Simulation summary

formula; space group; case; method; result
ZnMgSSe; R3m, no. 160; -1.5% biaxial strain in the (10-10) plane; r2SCAN meta-GGA; "total energy per atom referenced to zero strain 3.335 meV atom⁻¹; half-trace of the in-plane stress tensor (compression negative) -1.578 GPa"
Mg5CaP4; P-3m1, no. 164; +2.4% biaxial strain in the (0001) plane, other dimensions held; SevenNet-l3i5+D3(BJ) (machine-learned potential); "total energy per atom referenced to zero strain 11.82 meV atom⁻¹; half-trace of the in-plane stress tensor (compression negative) 3.780 GPa"
Sn2Si3Ge3; Pm, no. 6; +1% uniaxial strain along [001]; r2SCAN meta-GGA; "total energy per atom referenced to zero strain 0.991 meV atom⁻¹; applied uniaxial stress (σ > 0 for tension) 1.300 GPa"
pyrite-type magnesium dioxide; -; -1% biaxial strain in the (001) plane; DFT-LDA; "total energy per atom referenced to zero strain 1.972 meV atom⁻¹; half-trace of the in-plane stress tensor (compression negative) -3.315 GPa"
BN; Fmm2; +4.5% shear strain between [100] and [010]; DFT-LDA; "total energy per atom referenced to zero strain 0.708 meV atom⁻¹; stress in shear 0.579 GPa"
AlGaN2; P4/nmm, no. 129; +4.5% shear strain between [110] and [001]; DFT-LDA; "total energy per atom referenced to zero strain 14.55 meV atom⁻¹; stress in shear 11.81 GPa"
HfAg3NaS4; P-43m, no. 215; +2.25% shear strain between [001] and [110]; MACE-MPA-0+D3(BJ) (machine-learned potential); "total energy per atom referenced to zero strain 0.374 meV atom⁻¹; stress in shear 0.217 GPa"
Sb4Se3; R-3m; -1% uniaxial strain along [1-100]; MACE-MPA-0+D3(BJ) (machine-learned potential); "total energy per atom referenced to zero strain 0.295 meV atom⁻¹; applied uniaxial stress (σ > 0 for tension) -0.347 GPa"
wurtzite zinc telluride; -; +3.6% shear strain between [11-20] and [0001]; WC; "total energy per atom referenced to zero strain 2.203 meV atom⁻¹; stress in shear 0.691 GPa"
Sc3In3Al2N8; P2/m; -3% uniaxial strain along [010]; DFT (PBEsol); "total energy per atom referenced to zero strain 11.05 meV atom⁻¹; applied uniaxial stress (σ > 0 for tension) -11.01 GPa"
cubic cadmium(II) sulfide; F-43m, no. 216; +3% biaxial strain in the (111) plane; WC; "total energy per atom referenced to zero strain 13.45 meV atom⁻¹; half-trace of the in-plane stress tensor (compression negative) 2.873 GPa"
Ge2N2O; Imm2; +1.6% biaxial strain in the (001) plane, other dimensions held; r2SCAN meta-GGA; "total energy per atom referenced to zero strain 5.110 meV atom⁻¹; half-trace of the in-plane stress tensor (compression negative) 4.065 GPa"
Cu2CdSnTe4; I-42m; +0.8% uniaxial strain along [001]; DFT-LDA; "total energy per atom referenced to zero strain 0.201 meV atom⁻¹; applied uniaxial stress (σ > 0 for tension) 0.319 GPa"
ZnCu2GeTe4; I-4, no. 82; -0.5% biaxial strain in the (110) plane; r2SCAN meta-GGA; "total energy per atom referenced to zero strain 0.452 meV atom⁻¹; half-trace of the in-plane stress tensor (compression negative) -0.536 GPa"
zinc-blende ZnS; -; +2% uniaxial strain along [001], other dimensions held; PET-MAD-S 1.6 (machine-learned potential); "total energy per atom referenced to zero strain 2.609 meV atom⁻¹; applied uniaxial stress (σ > 0 for tension) 2.070 GPa"
SiO2; P21/c; -1.6% biaxial strain in the (001) plane; r2SCAN meta-GGA; "total energy per atom referenced to zero strain 0.270 meV atom⁻¹; half-trace of the in-plane stress tensor (compression negative) -0.340 GPa"